Simulation summary

At the r2SCAN meta-GGA level, Mn3Sn (space group P63/mmc) shows a transverse acoustic velocity of 2.47 km/s and a θ$_D$ of 318 K. According to r2SCAN meta-GGA, Ba$_2$Cu$_3$O$_4$Cl$_2$ (space group I4/mmm) has a transverse acoustic velocity of 2.39 km/s and a θ$_D$ of 274 K. According to r2SCAN meta-GGA, blue gold (AuIn$_2$) has a transverse acoustic velocity of 1.47 km/s.